Calculations on NH2O⁻ attack on a SiH(OH)2-GeH3 cluster representing SiGe with Si–Ge bond rupture in aqueous medium (3 added explicit waters, c(etchant) = 1 mol/L, along the associative path) with ωB97M-V/SMD//B3LYP-D4 (remark: this method missed its lab check; the change with temperature is unreliable; ωB97M-V's barriers for Ge and SiGe are far above those from measured etch rates) yield a Gibbs energy of activation at 80 °C taken as the largest increase from the reactants or any preceding minimum of 43.5 kJ/mol and a base-10 logarithm of the per-bond Eyring rate in s⁻¹ at 80 °C and an etchant concentration of 1 mol L⁻¹ of 6.4.

Calculations on OH⁻(aq) with N(CH3)4⁺(aq) cleaving the Si-Si bond of SiF-Si at a corner of a ten-atom silicon cluster capped with H modelling a (111) surface (1 M pre-complexed etchant, +3 explicit H2O, associative route) with ωB97M-V/SMD//B3LYP-D4 (remark: this method missed its lab check; the change with temperature is unreliable) yield a Gibbs energy of activation at 80 °C taken as the largest increase from the reactants or any preceding minimum of 53.2 kJ/mol and a log10 of the reaction rate per bond in 1/s from the Eyring equation at 80 °C with the preassociated etchant complex at 1 M of 5.0.

Calculations on F⁻-mediated splitting of TaO(OH)2-OTaO(OH)2 (Ta2O5 model cluster) at its Ta–O bond under aqueous conditions (plus 4 explicit H2O, etchant conc. 1 M, route beginning with attachment of the incoming group to the metal) with ωB97M-V/SMD//B3LYP-D4 (remark: this method missed its lab check; the change with temperature is unreliable; the metal has fewer neighbors than in many solids, so may react far more easily than its film; the metal may hold too few waters; ωB97M-V's barriers on metals are below measured ones; forms with a further bridge, which can be much lower, were left out) yield a Gibbs energy of activation at 80 °C taken as the largest increase from the reactants or any preceding minimum of 59.2 kJ/mol and a base-10 logarithm of the per-bond Eyring rate in s⁻¹ at 80 °C and an etchant concentration of 1 mol L⁻¹ of 4.1.

With ωB97M-V/SMD//B3LYP-D4, we obtain for the SiF-Si + NH2O⁻ reaction in water (Si–Si cleavage, (111)-like corner of the H-capped Si10 cage) (3 added explicit waters, c(etchant) = 1 mol/L, along the associative path) (remark: this method missed its lab check; the change with temperature is unreliable) a Gibbs energy of activation at 80 °C taken as the largest increase from the reactants or any preceding minimum of 45.1 kJ/mol and a base-10 logarithm of the per-bond Eyring rate in s⁻¹ at 80 °C and an etchant concentration of 1 mol L⁻¹ of 6.2.